| Crystal | Case | Theory | Remark | Core-level I 3d5/2 binding-energy shift (relative to I bonded to Ti in gaseous titanium tetraiodide) [eV] | Initial-state part of the I 3d5/2 shift (relative to I bonded to Ti in gaseous titanium tetraiodide) [eV] | Final-state (screening) part of the I 3d5/2 shift (relative to I bonded to Ti in gaseous titanium tetraiodide) [eV] |
|---|---|---|---|---|---|---|
| hydroxylated monoclinic HfO2(-111), with 2.3 terminal OH and 2.3 bridging OH per nm² | I atom (bonded to Ti, and to Hf of the surface; one of 3 alike) of intact adsorbed TiI4, coverage 0.76 per nm² | r2SCAN ΔSCF on r2SCAN+rVV10 geometries | not checked against measurements; a bond of the surface opens | -1.60 | -0.57 | -1.03 |